Simulation summary

[HSE06 (partly with r²SCAN force constants) + T-matrix and Boltzmann transport] 3C-SiC (F-43m, #216), H_C, charge +3, no free-carrier scattering, 1e20 defects/cm³ (remark: the same calculation in r2SCAN missed its lab check on dopants that give free carriers; the defect's scattering is probably a little low; from a small supercell, whose images affect the defect strongly; rough, as an atom is too loosely held to be harmonic): reduction of the lattice thermal conductivity at 300 K = 66 %, added thermal resistivity at 300 K = 3.5 m K/kW